DFT results

| formula | symmetry | theory | remark | energy of mixing from Li9Ge4 and Li9Si4 in the P63/mmc structure [meV/atom] |
|---|---|---|---|---|
| ordered Li9Si3.5Ge0.5 | P3m1, No. 156 | DFT-r2SCAN | doubtful: it includes the strain energy of another functional's geometry | 1.220 |